First-principles data

We ran HSE06 hybrid DFT on N on O's site with added H near the interface of amorphous Al2O3 on β-Ga2O3(-201) (interface 1, 1.1 Å deep in β-Ga2O3) (remark: one site in one model; not checked against measurements) and found that its binding energy (positive if bound) relative to interstitial H 4.3 Å into the β-Ga2O3 (Fermi level at mid-gap of β-Ga2O3) is 1.03 eV and its binding energy (positive if bound) relative to interstitial H 4.3 Å into the β-Ga2O3 (Fermi level at the CBM of β-Ga2O3) is 1.89 eV.